Formula	Symmetry	Case	Functional	Remark	Result
(0001)-oriented α-quartz SiO2 with 2 F in place of each of 2.8 O atoms per nm² of its originally bare, siloxane-bridged surface	-	removal of one surface atom as SiF4(g), 1.44 nm² cell	HSE06//r²SCAN+rVV10	not checked against measurements; a rebuilt layer, which a real surface needn't reach; an upper bound	minimum removal energy over the sites sampled, any ligands coming from the surface 1.31 eV
slab model of the monoclinic HfO2 (011) surface (P21/c, free-standing, 8 cation layers)	-	with 4 H2O taken up on each face per 37 Å² cell	r²SCAN+rVV10	the same calculation in HSE06 missed its lab check; some molecules are loosely bound and turn easily; sensitive to the arrangement of H; the k-mesh can miss a band edge	mean bulk-based ionization potential (IP) of the top and bottom surfaces 5.23 eV
the aqueous cleavage of the Ge-Si bond of GeHF2-SiH3 (a cluster model of SiGe) by HF2⁻	-	3 further explicit waters, etchant at 1 mol/L, an alternative to the lowest path found, associative path	ωB97M-V/C-PCM//B3LYP-D4	this method missed its lab check; rough, as a constrained structure stands in for a saddle; ωB97M-V's barriers for Ge and SiGe are far above those from measured etch rates	ΔG‡(25 °C, largest rise from reactants or any earlier minimum) 147.4 kJ/mol
wurtzite AlN	-	Sb on the Al site, charge +2, no free-carrier scattering, 1e20 defects/cm³, averaged over directions	r²SCAN + T-matrix and Boltzmann transport	this method missed its lab check on dopants that give free carriers	lattice thermal conductivity at 300 K with defect scattering from the mass difference only 140 W/(m K)
amorphous Ga2O3 (a-Ga2O3)	-	O atom (bonded to 3 Ga; 3.39 Å from the defect) at an O vacancy holding one H (charge -1; as H on metal; the missing O was bonded to 4 Ga; nearest metals Ga at 1.2 Å, Ga at 1.5 Å, Ga at 3.2 Å, Ga at 3.4 Å and Ga at 3.4 Å)	HSE06 on r²SCAN geometries	such values missed their lab check; a learned potential made the glass; metals trap two of the electrons, and in HSE06 such forms are almost never as stable as charge +1	¹⁷O quadrupolar coupling constant C_Q 5.01 MHz
amorphous In2O3	-	reaction In-O + H2O → In-OH + H-O of one molecule with one In-O bond, at one 2.07 Å bond picked for a low transition state and for a low product, with the attacked In bonded to 5 O, and the leaving O to 3 In at angles of 90° and 143° to the bond	PBE0-D3(BJ) on r²SCAN+rVV10 geometries	barely checked against measurements; a learned potential made the glass; other bonds change too; probably about 0.2 eV too low, to judge by coupled cluster on molecules; the search is unsure in glasses with a metal; includes the molecule's move from another atom, where it may react more easily; the attacked bond doesn't fully break; a higher saddle may lie on the way	activation energy E_a from the lowest-energy pre-reaction state at the bond 0.07 eV
bare Mo(110) slab	-	Cl atom (bonded to 3 Mo of the surface; one of 3 alike) of reacted GaCl3 (split into Ga (on Mo) and 3 × Cl (on Mo)), coverage 0.89 per nm²	RPBE ΔSCF on r²SCAN+rVV10 geometries	its lab check passed, but had no case like this; other products may be lower	chlorine 2p3/2 electron binding energy below the Fermi level after calibration against a single experimental peak 199.38 eV
unsupported 6-cation-layer HfO2 (101) slab cleaved from the tetragonal P42/nmc phase	-	indexed on a 3.6 × 3.6 × 5.2 Å cell, bare, doped with 1 La for Hf and 1 interstitial H per 45 Å² cell, dopants in the second cation layer	r²SCAN+rVV10	not checked against measurements; the doped film is only metastable; the k-mesh can miss a band edge	E_vac − E_VBM at the surface closest to the dopants 7.01 eV; energy from the valence band maximum to the vacuum level at the far face 6.92 eV; electron affinity E_ea of the film face nearer the dopant atoms 2.76 eV; far-side electron affinity 2.67 eV; theoretical bandgap (counting any surface states) 4.25 eV
O3 on the diamond (100) (2×1) reconstructed surface with each dimer atom capped by one H	-	coverage 0.99 per nm², intact	rev-vdW-DF2//r²SCAN+rVV10	not checked against measurements; the gap nearly closes, so it's sensitive to the cell and method	adsorption energy E_ads (negative = exothermic) -0.41 eV
Zn-doped wurtzite BeO with Zn on 50% of cation sites	-	stress-free, one quasi-random Be24Zn24O48 cell, single domain	r²SCAN+rVV10	not checked against measurements	e33 piezoelectric coefficient 1.15 C/m²; e31 piezoelectric coefficient -0.45 C/m²; e15 piezoelectric coefficient -0.30 C/m²; e31,f -0.90 C/m²
Si substituting for Co at the coincidence interface of B20 CoSi(001) with N-terminated TiN(111)	-	one antisite atom per 1.15 nm², matched at 6:15 surface cells, rotated by 0°, TiN strained by 1.5% and -2.4%	DFT-PBEsol	the same calculation in r2SCAN missed its lab check; an idealized interface, with no sites tried inside the TiN; the interface was relaxed in a higher electronic state	Rice–Wang strengthening energy per antisite atom on the TiN fracture surface (positive if strengthening, negative if embrittling) -1.47 eV
alpha-quartz GeO2	P3121	C migration by the interstitial mechanism, path: the lowest for long-range travel along one line, charge 0	DFT (r2SCAN)	a rival form or path lies close; not checked against measurements	migration energy E_m at ΔV/V_0 = -1.5% (hydrostatic) 2.845 eV; migration energy E_m at ΔV/V_0 = +1.5% (hydrostatic) 2.798 eV; diffusion barrier at -2% equibiaxial strain in the (001) plane 3.054 eV; diffusion barrier at +2% equibiaxial strain in the (001) plane 2.607 eV; E_m under [100] uniaxial stress at -1% strain (most favourable orientation) 2.866 eV; E_m under [100] uniaxial stress at +1% strain (most favourable orientation) 2.794 eV